Calculated properties

We ran PBEsol on HSE06 geometries on a complex of N at the O position and a native Zn interstitial (N_{O}–Zn_{i}) in wurtzite ZnO (charge +2, spin 1/2, about C1 symmetry, nucleus: Zn with 3 O at 1.91 to 2.00 Å and 1 N at 2.20 Å, 2.2 Å from the atom with the most spin) (remark: the isotropic part lacks core polarization) and found that its ⁶⁷Zn Fermi contact parameter a is -11.4 MHz and its ⁶⁷Zn anisotropic hyperfine constant b (A∥ = a + 2b) is 2.86 MHz.

When a Zn-on-In antisite defect (Zn_{In}) in ZnGaInO4 (P2/m, #10) (Ga and Zn ordered in rows, charge 0, spin 1/2, on the In site with 6 O at a mean 2.19 Å, about C2h symmetry, nucleus: Zn with 6 O at 2.04 to 2.29 Å, part of the defect, 2.04 Å from the atom with the most spin) is calculated with HSE06 hybrid DFT (remark: the isotropic part lacks core polarization), the ⁶⁷Zn Fermi contact parameter a is -98.8 MHz and the ⁶⁷Zn anisotropic hyperfine constant b (A∥ = a + 2b) is -15.1 MHz.